First-principles data

With DFT (r2SCAN), we obtain for the (2 1 0) surface plane of Ta2MoIr (#131) a work function of 4.38 eV. With DFT (r2SCAN), we obtain for the (20-21) surface of Sr2PdSn6 (P-3m1) a work function of 3.60 eV. With DFT (r2SCAN), we obtain for the (0 1 -3) surface plane of SrTi7Ta8C16 (#2) a work function of 3.39 eV. With DFT (r2SCAN), we obtain for the (2 1 0) surface plane of NbPdSi (#62) a work function of 4.66 eV. With DFT (r2SCAN), we obtain for the (1 0 0) surface plane of Co20Ga3B6 (#225) a work function of 4.58 eV. With r2SCAN+rVV10, we obtain for the (1 0 2) surface plane of Sc2RuCu (#123) a work function of 3.85 eV. With DFT (r2SCAN), we obtain for the (1 0 1) surface plane of Ba2ReN3 (#64) a work function of 1.97 eV. With DFT (r2SCAN), we obtain for the (0 1 3) surface plane of NiRhGe (#62) (spin-unpolarized) a work function of 4.81 eV. Calculations on the (0 1 2) surface plane of Hf2CoAs (#11) with DFT (r2SCAN) yield a work function of 3.93 eV. Calculations on the (1 1 3) surface plane of Pt5TlSi (#123) with DFT (r2SCAN) yield a work function of 4.89 eV. With DFT (r2SCAN), we obtain for the (2 1 1) surface plane of Ho2CdGe2 (#127) a work function of 3.76 eV. Calculations on the (1 0 1) surface plane of HfAl2Ge (#139) with r2SCAN+rVV10 yield a work function of 4.31 eV. With DFT (r2SCAN), we obtain for the (2 0 1) surface plane of LaPd2GaSi (#129) a work function of 3.57 eV. With r2SCAN+rVV10, we obtain for the (01-18) surface plane of Zr4BN3 (#166) a work function of 3.00 eV. With r2SCAN+rVV10, we obtain for the (0 0 1) surface plane of In2BiSe (#141) a work function of 4.32 eV. Calculations on the (0 1 0) surface plane of Y3Ge5 (#43) with DFT (r2SCAN) yield a work function of 3.96 eV.